DFT results

With GGA-PBE, we obtain for La2MgPtGe2 (P3m1) a V/N of 24.4 Å3/atom.